Calculated properties

Crystal	Space group	System	Functional	Result
GaAlSb2	R3m	(11-20) surface, 4.4 Å film	MACE-MPA-0+D3(BJ) (machine-learned potential)	surface energy 0.63 J/m²
Ca₂Ge	I4/mmm	K substituting for Ca (K_Ca), (001)-oriented, in-plane biaxial strain of +1.5%, 1 of 16 sites doped	GGA-PBE	maximum spin magnetic moment on a single atom 0.039 μ_B